{"formula": "monoclinic SnGeS2", "sg": "Cm", "xc": "MACE-MPA-0 (machine-learned potential)", "K_0 [GPa]": 35}